First-principles data

compound, space group, functional, remark, energy of formation [eV per atom], observed
β-Ba₂TiO₄, -, r2SCAN, doubtful: it includes the strain energy of another functional's geometry, -3.32, formation enthalpy -2243 kJ/mol (298 K)
HfSnGeSiO8, Imm2, PBEsol, -, -2.40, -
LaAu₂Zn₂, I4/mmm, BEEF-vdW, doubtful: it includes the strain energy of another functional's geometry, -0.52, -
La₃PdZn, C2/m, r2SCAN, -, -0.45, -
Ge₃Sn₅, I4̄2m, PBEsol, -, 0.03, -
AgCuAl2Te4, I-42m, r2SCAN, -, -0.41, -
In₃Al₃As₂Sb₄, Cm, PBEsol, -, -0.11, -
FePtNi2, I-4m2, HSE06, doubtful: it includes the strain energy of another functional's geometry, -0.35, -